With DFT-HSE06, we obtain for the Ta<sub>Hf</sub>-Al<sub>Hf</sub> associate in o-HfO<sub>2</sub> (Pca2<sub>1</sub>) (remark: some electrons of Al_Hf–Ta_Hf(-6) may be the host's own; Al_Hf–Ta_Hf(-6) may not be converged; some electrons of Ta_Hf(-5) may be the host's own; Ta_Hf(-5) may not be converged) a binding energy of the complex for Al<sub>Hf</sub> (q = -1) + Ta<sub>Hf</sub> (q = -5) ⇌ (Al<sub>Hf</sub>–Ta<sub>Hf</sub>) (q = -6) (positive means attraction) of -0.31 eV.